Crystal	Symmetry	Case	Method	Remark	Result
cubic indium monophosphide	F-43m	C_P–Si_In, defect charge of 0	DFT-r2SCAN	-	⟨q_Bader⟩ over 3 In atoms at 2.8 Å from the defect centre 0.90 e; ⟨q_Bader⟩ over 3 P atoms at 2.9 Å from the defect centre -1.01 e; ⟨q_Bader⟩ over 4 In atoms at 4.3 Å from the defect centre 0.82 e; ⟨q_Bader⟩ over 4 P atoms at 4.3 Å from the defect centre -0.83 e; ⟨q_Bader⟩ over 3 In atoms at 5.1 Å from the defect centre 0.83 e; ⟨q_Bader⟩ over 2 In atoms at 6.0 Å from the defect centre 0.82 e
TiC	Fm-3m	added In atom, having taken the site of one C, which it pushed off	DFT-r2SCAN	-	Bader charge on In 0.11 e; atomic magnetic moment of indium 0 μB; V_rel 24.9 Å3; closest In-C contact 2.20 angstrom; closest In-Ti contact 2.42 angstrom
In substituted at the W position in non-crystalline W₂C	-	mean value over the sites sampled	DFT-r2SCAN	a learned potential made the glass	Bader charge on the In atom 0.50 e; V_Bader(In) 15.4 Å3; local moment on the In atom 0 μB; nearest-neighbour distance from In 2.38 angstrom
monoclinic hafnium(IV) oxide	-	In_Hf–Mg_Hf, charge -1, atom: In with 6 O at 2.09 to 2.32 Å, part of the defect	DFT-r2SCAN	-	ground-state Bader charge of In 1.97 e